Al2PAs (space group R3m) by PBE+D3 -> computed electronic band gap 1.38 eV
B3 BeSe by GW (G₀W₀@PBE) -> computed minimum direct energy gap 5.654 eV [lab value: smallest direct gap 5.5 eV (zincblende, direct gap at zone centre)]
orthorhombic InB7N8 (space group #35) by DFT-LDA (remark: doubtful: it includes the strain energy of another functional's geometry) -> ΔH_f -0.96 eV atom⁻¹
InGa3Se2S2 (space group P3m1) by DFT-LDA -> hole effective mass m_h* harmonically averaged over directions 0.194 mₑ